Calculated properties

compound & space group & functional & polycrystalline shear modulus in the Voigt-Reuss-Hill approximation [GPa] & E$_{Hill}$ [GPa] & second-order elastic constant C$_{11}$ [GPa] & second-order elastic constant C$_{12}$ [GPa] & second-order elastic constant C$_{13}$ [GPa] & second-order elastic constant C$_{33}$ [GPa] \\
\hline
trigonal HfZrCr$_{4}$ & P$\bar{3}$m1, #164 & MACE-MPA-0 (machine-learned potential) & 44.53 & 123.8 & 262.7 & 154.2 & 152.7 & 241.7 \\